crystal, symmetry, lab value, theory, remark, enthalpy of formation [eV per atom]
Sc3Ag2Ir, P-3m1, -, GGA-PBEsol, -, -0.54
tetragonal TaAuPtPd, I-4m2, -, GGA-PBEsol, -, -0.42
cubic Ru4NiRh3P4, P-43m, -, r2SCAN+rVV10, -, -0.57
hexagonal Ti4InSiN2, P-6m2, -, HSE, -, -1.21
monoclinic Cu2VTe3S, Cm, -, HSE06+D3(BJ), -, -0.21
VMnGa2, F-43m, -, MACE-MPA-0 (machine-learned potential), -, 0.02
tetragonal WRuNi2, I-4m2, -, revTPSS, doubtful: it includes the strain energy of another functional's geometry, -0.04
GaIn4As3Bi2, R3m, -, r²SCAN, -, -0.23
trigonal TiV2CN2, P-3m1, -, r²SCAN, -, -1.23
monoclinic CuPdAg4, C2/m, -, PET-MAD-S 1.6 (machine-learned potential), -, 0.00
VAu5, P4/mmm, -, WC, not the ground state; doubtful: it includes the strain energy of another functional's geometry, -0.01
orthorhombic KCuS, Cmcm, -, r²SCAN, -, -0.87
rhombohedral MgPtO3, R3c, -, HSE, -, -1.42
hexagonal Pd6GeSi2, P-6, -, SevenNet-l3i5 (machine-learned potential), -, -0.65
rhombohedral RbK4AuAs2, R-3m, -, MS1, -, -0.47
orthorhombic Hf2AgNi, Amm2, -, r2SCAN+rVV10, -, -0.09
tetragonal La3O4Br, P4/mmm, -, MACE-MPA-0 (machine-learned potential), -, -3.42
Y2Se2S, P-1, -, PET-OMat-S (machine-learned potential), -, -1.98
rhombohedral Cs3Sc2AlSb3H3, R3, -, MS1, -, -0.49
monoclinic Sr2Ag3Al, Cm, -, r2SCAN+SOC, -, -0.27
trigonal YCu3As2, P-3m1, -, HSE, -, -0.65
monoclinic TlCdFI2, P21/m, -, vdW-DF3-opt1, -, -1.27
Na2TiTeO6, R-3, -, MACE-MPA-0 (machine-learned potential), -, -2.06
RbKBr2, Fm-3m, -, PET-MAD-S 1.6 (machine-learned potential), -, -2.05
tetragonal HfGeS, P4/nmm, -, r²SCAN, -, -1.20
cubic TiV3, Fm-3m, -, OFR2, -, 0.08
tetragonal BaNiPF, P4/nmm, -, r²SCAN, -, -2.10
orthorhombic hafnium monosilicide (HfSi), Cmcm, "HfSi (Pnma): formation enthalpy -34 kcal/mol (298 K, listed as formation energy)", r²SCAN, -, -0.85
Si4CGe3, Amm2, -, MS1, doubtful: it includes the strain energy of another functional's geometry, 0.26
rhombohedral Sc2Cu3In2, R-3m, -, N12, -, -0.13
rhombohedral InAl3AsSb3, R3m, -, r²SCAN, -, -0.31
triclinic NaAlSnTeSe3, P1, -, GGA-PBEsol, -, -0.62